Crystal  Symmetry  System  Method  Remark  Result
Ru2CoAl3  Cmmm  -  LDA  doubtful  density of states within about 0.4 eV of the Fermi level 0.658 states/eV per atom
ordered In0.6Ga0.4Te0.6Se0.4  C2/m, #12  bromine-on-selenium substitution (BrSe), 25% Br substitution  PW91  -  density of states within about 0.4 eV of the Fermi level 0.436 states/eV per atom
CoNiSi4  P4/mmm, #123  neutral silicon antisite on the nickel site (SiNi), supercell size: 24 atoms  PBE  -  density of states within about 0.4 eV of the Fermi level 0.262 states/eV per atom
SnGe2Sb2Te6  Cm, #8  bismuth-on-germanium substitution (BiGe) (site 1 of 2), 1 of 6 replaced  r²SCAN+rVV10  doubtful  density of states within about 0.4 eV of the Fermi level 0.229 states/eV per atom
MnP-type palladium monosilicide  Pnma, #62  silver-on-palladium substitution (AgPd), 1 of 16 replaced  PBEsol  -  density of states within about 0.4 eV of the Fermi level 0.289 states/eV per atom
PdNi3Si4  P2_1/m, #11  -  PBE  -  density of states within about 0.4 eV of the Fermi level 0.307 states/eV per atom; shear modulus (Hill average) 73.52 GPa; Young's modulus (Hill average) 191.5 GPa; Poisson's ratio (Hill average) 0.302; longitudinal speed of sound in a polycrystal 6.404 km/s; transverse speed of sound in a polycrystal 3.410 km/s
Ti3TaSi8  C222, #21  manganese-on-titanium substitution (MnTi) (site 2 of 2), 1 of 6 replaced  r²SCAN  -  density of states within about 0.4 eV of the Fermi level 0.299 states/eV per atom; spin polarisation near the Fermi level 6.29 %; net spin moment of the cell 2.333 μB; largest spin moment on one atom 2.488 μB
Sn3SiGe4  P-43m  -  LDA  -  density of states within about 0.4 eV of the Fermi level 0.058 states/eV per atom; energy of mixing from SiGe and SnGe in the F-43m structure 26.09 meV/atom
CoNiSi2  Pmc2_1, #26  gallium-on-silicon substitution (GaSi) (next to 4 Co, 2 Ni and 2 Si), 1 of 16 replaced  PBEsol  -  density of states within about 0.4 eV of the Fermi level 0.367 states/eV per atom
rutile-type rhodium dioxide  -  -  optB86b-vdW  -  density of states within about 0.4 eV of the Fermi level 0.581 states/eV per atom
RuIr3O8  Cmmm, #65  fluorine-on-oxygen substitution (FO) (site 3 of 3), 6.25% F substitution  LDA  -  density of states within about 0.4 eV of the Fermi level 0.494 states/eV per atom
TaW2MoS8  P-6m2, #187  tellurium-on-sulfur substitution (TeS) (site 4 of 4), 1 of 24 replaced  vdW-DF2  -  density of states within about 0.4 eV of the Fermi level 0.189 states/eV per atom